## clean 2×1 Si(001) with all top-layer sites occupied by germanium, reaction Te (adatom) + Ge (top layer) → Te (top layer) + Ge (adatom) (an adatom's exchange into the top layer), A = 2.36 nm² per surface cell
transition-state theory on RPBE//r2SCAN+rVV10 results
remark: not checked against measurements
log10 of the rate constant of crossing the barrier in s⁻¹ (400 °C): 6.0
log10 of the rate constant of crossing the barrier in s⁻¹ (600 °C): 7.6
log10 of the rate constant of crossing the barrier in s⁻¹ (800 °C): 8.6
log10 of the rate constant of crossing the barrier in s⁻¹ (1000 °C): 9.2

## otherwise clean Ge(001)-2×1 in which the first atom's dimer partner is one P atom, reaction H* + H* → H2(g) (recombinative desorption) at neighbouring atoms of two dimers in one row (Ge-H and Ge-H), A = 2.56 nm² per surface cell
transition-state theory on r2SCAN+rVV10 results
remark: this method missed its lab check on barriers
log10 of the rate constant of crossing the barrier in s⁻¹ (300 °C): -0.4
log10 of the rate constant of crossing the barrier in s⁻¹ (400 °C): 1.7
log10 of the rate constant of crossing the barrier in s⁻¹ (500 °C): 3.2

## clean Si(001)-(2×1) surface, reaction SiHCl3(g) → SiCl3* + H* (dissociative adsorption; SiCl3 goes to the Ge atom and H to the Si atom) at neighbouring atoms of two dimers in one row (bare Si and bare Ge), A = 2.36 nm² per surface cell
transition-state theory on rev-vdW-DF2//r2SCAN+rVV10 results
remark: r2SCAN+rVV10 missed its lab check on barriers; the path was followed in a higher electronic state
log10 of the rate constant of crossing the barrier in s⁻¹ (from the adsorbed state, 800 °C): 10.2
log10 of the rate constant of crossing the barrier in s⁻¹ (from the adsorbed state, 1000 °C): 10.4

## hydroxylated wurtzite ZnO(0001), with 5.6 bridging OH per nm², etch step *Zn + *OH + HF(g) → *Zn-F + H2O(g) (HF turning OH into H2O), surface area of 1.08 nm² per cell
transition-state theory on rev-vdW-DF2//r2SCAN+rVV10 results
remark: not checked against measurements; a higher saddle may lie on the way; the polar slab has an unscreened field; the products lie above the transition state; the saddle covers only a later part of the step
log10 of the rate constant of crossing the barrier in s⁻¹ (from the start of the path, 25 °C): 9.5
log10 of the rate constant of crossing the barrier in s⁻¹ (from the start of the path, 250 °C): 11.0
log10 of the rate constant of crossing the barrier in s⁻¹ (from the start of the path, 600 °C): 11.8

## biaxially strained H-covered Ge(001)-(2×1), ε = +1.5%, reaction H* + H* → H2(g) (recombinative desorption; both atoms leave one Ge atom) with both atoms from the first of two neighbouring top atoms that aren't dimerised (GeH-H and GeH-H), A = 2.64 nm² per surface cell
transition-state theory on ωB97M-V//r2SCAN+rVV10 results
remark: r2SCAN+rVV10 missed its lab check on barriers
log10 of the rate constant of crossing the barrier in s⁻¹ (300 °C): -1.8
log10 of the rate constant of crossing the barrier in s⁻¹ (400 °C): 0.5
log10 of the rate constant of crossing the barrier in s⁻¹ (500 °C): 2.2

## otherwise H-covered Si(001) with a (2×1) reconstruction, reaction Ge2H6(g) → GeH3* + GeH3* (dissociative adsorption; GeH3 goes to the Si atom and GeH3 to the C atom) at the two atoms of one dimer (bare Si and bare C), A = 2.36 nm² per surface cell
transition-state theory on rev-vdW-DF2//r2SCAN+rVV10 results
remark: r2SCAN+rVV10 missed its lab check on barriers
log10 of the rate constant of crossing the barrier in s⁻¹ (from the adsorbed state, 800 °C): 10.0
log10 of the rate constant of crossing the barrier in s⁻¹ (from the adsorbed state, 1000 °C): 10.4

## a-Si3N4 (NH2 areal density = 4.3 nm⁻², NH areal density = 4.3 nm⁻²), etch step (*N)3SiF + HF(g) + H2O(g) → (*N)2SiF2 + *NH + H2O(g) (HF breaking the Si-N back bond, with H2O as the proton's relay), at the Si atom initially bonded to one F (1.61 Å) and three N (1.74, 1.74, 1.75 Å), 1.74 Å bond cleaved, 1.16 nm² surface cell
transition-state theory on RPBE//r2SCAN+rVV10 results
remark: r2SCAN+rVV10 missed its lab check on barriers; a lower path may exist; its edge-sharing tetrahedra may be unusually reactive; one patch of a glass that a learned potential made; one site of one small amorphous model; the surface is metastable, as it has a lower form
log10 of the rate constant of crossing the barrier in s⁻¹ (from the adsorbed state, 25 °C): -20.5
log10 of the rate constant of crossing the barrier in s⁻¹ (from the adsorbed state, 250 °C): -6.2
log10 of the rate constant of crossing the barrier in s⁻¹ (from the adsorbed state, 600 °C): 1.4

## Mo(110) with 0.9 F per nm² on its terrace, etch step *MoOF + *F → MoOF2(g) (the Mo is an adatom, and takes F from the terrace), 1.12 nm² cell
transition-state theory on rev-vdW-DF2//r2SCAN+rVV10 results
remark: not checked against measurements; the products lie above the transition state
log10 of the rate constant of crossing the barrier in s⁻¹ (25 °C): -0.5
log10 of the rate constant of crossing the barrier in s⁻¹ (250 °C): 5.3
log10 of the rate constant of crossing the barrier in s⁻¹ (600 °C): 8.4

## bixbyite In2O3(111) ALD starting surface with 3.4 bridging hydroxyls (OH) per nm², reaction O-ZnEt* + H2O → O-Zn(OH)* + C2H6 (co-reactant's ligand exchange; following O-H* + ZnEt2 → O-ZnEt* + C2H6; the grafted Zn is bonded to one O and one OH of the surface), A = 1.78 nm² per surface cell
transition-state theory on ωB97M-V//r2SCAN+rVV10 results
remark: r2SCAN+rVV10 missed its lab check on barriers
log10 of the rate constant of crossing the barrier in s⁻¹ (from the adsorbed state, 400 °C): 3.5

## clean Ge(001)-(2×1) apart from the reaction site, reaction H* + H* → H2(g) (recombinative desorption) at neighbouring atoms of two dimers in one row (Ge-H and Sn-H), A = 2.56 nm² per surface cell
transition-state theory on rev-vdW-DF2//r2SCAN+rVV10 results
remark: r2SCAN+rVV10 missed its lab check on barriers
log10 of the rate constant of crossing the barrier in s⁻¹ (300 °C): 4.9
log10 of the rate constant of crossing the barrier in s⁻¹ (400 °C): 6.1
log10 of the rate constant of crossing the barrier in s⁻¹ (500 °C): 7.0

## amorphous Al2O3 surface with 7.2 OH nm⁻², etch step *Al + *OH + HF(g) + HF(g) → *Al-F + HF(g) + H2O(g) (HF turning OH into H2O, with a second HF as the proton's relay), surface area of 1.11 nm² per cell
transition-state theory on r2SCAN+rVV10 results
remark: not checked against measurements; one patch of a glass that a learned potential made; other bonds change too; the products lie above the transition state; the surface is metastable, as it has a lower form
log10 of the rate constant of crossing the barrier in s⁻¹ (from the adsorbed state, 25 °C): 6.1
log10 of the rate constant of crossing the barrier in s⁻¹ (from the adsorbed state, 250 °C): 9.0
log10 of the rate constant of crossing the barrier in s⁻¹ (from the adsorbed state, 600 °C): 10.5

## AlN(10-10), outermost Al atoms each bonded to one NH2, outermost N atoms each bonded to one H, reaction N-H* + SiMe3(NMe2) → N-SiMe3* + HNMe2 (first ligand exchange), A = 0.93 nm² per surface cell
transition-state theory on ωB97M-V//r2SCAN+rVV10 results
remark: r2SCAN+rVV10 missed its lab check on barriers
log10 of the rate constant of crossing the barrier in s⁻¹ (from the adsorbed state, 100 °C): -12.7
log10 of the rate constant of crossing the barrier in s⁻¹ (from the adsorbed state, 200 °C): -7.4
log10 of the rate constant of crossing the barrier in s⁻¹ (from the adsorbed state, 300 °C): -3.9
log10 of the rate constant of crossing the barrier in s⁻¹ (from the adsorbed state, 400 °C): -1.4